First-principles data

Task: estimate the r2SCAN result for monoclinic hafnium titanium carbide HfTi5C3 in C2/m.
Answer: occupation n_5d per Hf atom 3.1, band center ε_5d − EF of occupied Hf states -2.30 eV, occupation n_3d per Ti atom 2.8, band center ε_3d − EF of occupied Ti states -1.78 eV, occupation n_2p per C atom 3.4 and band center ε_2p − EF of occupied C states -3.32 eV

Task: estimate the r2SCAN result for hexagonal Y-Ru-Ga-Sn compound Y3RuGa3Sn2 in P-62m.
Answer: average QTAIM charge of Y 1.61 e, average QTAIM charge of Ru -1.28 e, average QTAIM charge of Ga -0.20 e and average QTAIM charge of Sn -1.48 e

Task: estimate the r2SCAN result for GdErO2Se in P3m1.
Answer: net moment μ_net not counting the erbium 4f electrons 0.00 μB per formula unit

Q: What does r2SCAN give for hexagonal Yb-Cu-Al compound YbCuAl in P-62m?
A: The main component Vzz of the EFG tensor at Al is -0.40 ×10²¹ V/m², the asymmetry parameter of the electric field gradient at Al is 0.70, the magnitude of CQ(Al) is 1.43 MHz and the highest pure quadrupole resonance frequency of aluminum is 0.397 MHz.

Q: What does r2SCAN give for the 119Sn Mössbauer spectrum of tetragonal barium palladium tin arsenide BaPd2SnAs in I4/mmm?
A: The tin isomer shift referenced to SnO2 or CaSnO3 is 1.92 mm/s, the Sn quadrupole splitting is 1.26 mm/s, the main component Vzz of the EFG tensor at Sn is -15.2 ×10²¹ V/m² and the asymmetry parameter of the electric field gradient at Sn is 0.00.

Q: What does r2SCAN+U give for orthorhombic sodium manganese titanium fluoride Na2MnTiF8 in Cmmm?
A: The magnetization M is 0.42 μB/atom.

Task: estimate the r2SCAN+rVV10 result for cubic lanthanum zinc selenide La2ZnSe4 in Fd-3m.
Answer: formation enthalpy -1.73 eV/atom

Q: What does r2SCAN give for the 193Ir Mössbauer spectrum of tetragonal Hf-Rh-Ir compound Hf3RhIr2 in P4/mmm?
A: The Ir IS vs. Ir metal is 1.45 mm/s.

Task: estimate the r2SCAN result for tetragonal Ni-Rh-Pt compound NiRhPt2 in P4/mmm.
Answer: occupation n_3d per Ni atom 8.7, band center ε_3d − EF of occupied Ni states -2.21 eV, occupation n_4d per Rh atom 8.3, band center ε_4d − EF of occupied Rh states -2.74 eV, occupation n_5d per Pt atom 8.9 and band center ε_5d − EF of occupied Pt states -3.84 eV

Q: What does r2SCAN+rVV10 give for monoclinic thallium niobium chloride TlNbCl6 in C2/c?
A: The m* of holes at 2° from the a-axis is 3.6 mₑ, the hole effective mass at 2° from the normal to the ab plane is 7.7 mₑ and the b-axis hole effective mass is 9.3 mₑ.

Q: What does r2SCAN give for Y2Ni7P4 in Pmn21?
A: The plasma frequency ωp is 2.03 eV, the RMS Fermi velocity is 1.93 ×10⁵ m/s, the electrical resistivity times electron MFP is 25.3 ×10⁻¹⁶ Ω m², the lowest plasma frequency ωp is 1.78 eV, the largest principal plasma frequency is 2.28 eV and the ρ × λ (best axis) is 19.7 ×10⁻¹⁶ Ω m².

Task: estimate the r2SCAN result for orthorhombic Sr-Cu-Al compound Sr3Cu2Al9 in Immm.
Answer: reflectivity for light of wavelength 450 nm 59 %, reflectivity for light of wavelength 550 nm 58 %, reflectivity for light of wavelength 633 nm 60 % and reflectivity for light of wavelength 650 nm 60 %

Q: What does r2SCAN give for Ti3CoAl3Si2 in P-62m?
A: The main component Vzz of the EFG tensor at Ti is 1.18 ×10²¹ V/m², the asymmetry parameter of the electric field gradient at Ti is 0.75, the magnitude of CQ(Ti) is 7.06 MHz, the highest pure quadrupole resonance frequency of titanium is 1.42 MHz, the main component Vzz of the EFG tensor at Co is -1.29 ×10²¹ V/m² and the asymmetry parameter of the electric field gradient at Co is 0.00.

Task: estimate the r2SCAN+U result for monoclinic silver vanadium fluoride Ag2VF6 in P2_1/c.
Answer: average QTAIM charge of Ag 0.85 e, average QTAIM charge of V 2.42 e and average QTAIM charge of F -0.69 e

Q: What does r2SCAN give for ZrIn6 in Fm-3m?
A: The bulk modulus B is 62 GPa.

Q: What does r2SCAN give for tetragonal La4Cu4O4Se3S in P4mm?
A: The G is 40.2 GPa, the Young's modulus is 104 GPa, the Poisson ratio is 0.29, the calculated density is 6.64 g cm⁻³, the bulk modulus (K) is 81.7 GPa and the universal elastic anisotropy (AU) is 0.41.